Computed values

TASK on r2SCAN+rVV10 geometries run on heavily As-doped γ-InSe (R3m), [As] = 1.1×10²¹ cm⁻³ (6.25% of Se sites), bulk layered crystal, periodic array of neutral dopants, site beside 3 In (in its layer's lower half, along z), at the undoped r2SCAN+rVV10 lattice, site symmetry 3m, no spin-orbit coupling (remark: the same calculation in HSE06 missed its lab check; another form is close in energy, and other methods may prefer it) finished: theoretical E_g(charged) − E_g(neutral) for the undoped host with as many holes in jellium = 0.036 eV, blue shift of the absorption edge of the undoped host at the same hole concentration in jellium = 0.928 eV, hole optical effective mass (undoped host, same hole concentration, jellium background) = 0.699 m_0, unscreened plasmon energy of the undoped host at matched hole density in a homogeneous neutralizing background = 1.45 eV
LAK on r2SCAN geometries run on Zn-doped GaAlAs₂ (P-4m2, 6.25% of Al sites substituted, 6.8×10²⁰ cm⁻³), ordered alloy, periodic array of neutral dopants, at the undoped r2SCAN lattice, no spin-orbit coupling (remark: the same calculation in HSE06 missed its lab check) finished: theoretical E_g(charged) − E_g(neutral) for the undoped host with as many holes in jellium = 0.009 eV, blue shift of the absorption edge of the undoped host at the same hole concentration in jellium = 0.226 eV, hole optical effective mass (undoped host, same hole concentration, jellium background) = 0.500 m_0, unscreened plasmon energy of the undoped host at matched hole density in a homogeneous neutralizing background = 1.37 eV
TASK on r2SCAN geometries run on CdTe (F-43m) with P on 1.56% of the Te sites (2.3×10²⁰ cm⁻³), periodic array of neutral dopants, at the undoped r2SCAN+rVV10 lattice, no spin-orbit coupling (remark: the same calculation in HSE06 missed its lab check) finished: theoretical E_g(charged) − E_g(neutral) for the undoped host with as many holes in jellium = 0.008 eV, blue shift of the absorption edge of the undoped host at the same hole concentration in jellium = 0.169 eV, hole optical effective mass (undoped host, same hole concentration, jellium background) = 0.605 m_0, unscreened plasmon energy of the undoped host at matched hole density in a homogeneous neutralizing background = 0.718 eV
TASK on r2SCAN geometries run on Cd-substituted InAlP₂ (P-4m2, 12.5% of the In sublattice, dopant concentration 1.4×10²¹ cm⁻³), ordered alloy, periodic array of neutral dopants, at the undoped r2SCAN lattice, no spin-orbit coupling (remark: the same calculation in HSE06 missed its lab check; the band edge that is followed isn't the host's outermost in this method) finished: theoretical E_g(charged) − E_g(neutral) for the undoped host with as many holes in jellium = 0.064 eV
HSE06 on r2SCAN geometries run on InAlP₂:Se (space group P-4m2) with Se substituting 6.25% of P, [Se_P] = 1.4×10²¹ cm⁻³, ordered alloy, periodic array of neutral dopants, at the undoped r2SCAN lattice, no spin-orbit coupling (remark: this method missed its lab check) finished: theoretical electron-induced band gap change in the pristine host (jellium model, equal carrier density) = -0.070 eV
TASK on r2SCAN geometries run on GaAs (F-43m) with Sn on 6.25% of the As sites (1.4×10²¹ cm⁻³), periodic array of neutral dopants, at the undoped r2SCAN lattice, no spin-orbit coupling (remark: the same calculation in HSE06 missed its lab check) finished: theoretical E_g(charged) − E_g(neutral) for the undoped host with as many holes in jellium = 0.013 eV, blue shift of the absorption edge of the undoped host at the same hole concentration in jellium = 0.648 eV, hole optical effective mass (undoped host, same hole concentration, jellium background) = 0.429 m_0, unscreened plasmon energy of the undoped host at matched hole density in a homogeneous neutralizing background = 2.10 eV
r²SCAN run on CdS:Cl (wurtzite, P6₃mc) with Cl replacing 1.39% of the S atoms (2.8×10²⁰ cm⁻³), periodic array of neutral dopants, at the undoped r2SCAN+rVV10 lattice, no spin-orbit coupling (remark: the same calculation in HSE06 missed its lab check) finished: theoretical electron-induced band gap change in the pristine host (jellium model, equal carrier density) = -0.008 eV, shift of the absorption edge to higher energy in the dopant-free host with the same number of extra electrons in jellium = 0.762 eV, electron optical effective mass (undoped host, same electron concentration, jellium background) = 0.304 m_0, bare plasma energy of the jellium-doped host at the same electron density = 1.12 eV
r²SCAN run on heavily doped InGaZnO₄ (R3m) in which 1.4×10²¹ lanthanum atoms per cm³ replace 11.1% of the zinc atoms, crystal with Ga and Zn in separate layers, periodic array of neutral dopants, at the undoped r2SCAN lattice, no spin-orbit coupling (remark: the same calculation in HSE06 missed its lab check) finished: theoretical electron-induced band gap change in the pristine host (jellium model, equal carrier density) = -0.002 eV, shift of the absorption edge to higher energy in the dopant-free host with the same number of extra electrons in jellium = 1.355 eV, electron optical effective mass (undoped host, same electron concentration, jellium background) = 0.465 m_0, bare plasma energy of the jellium-doped host at the same electron density = 2.01 eV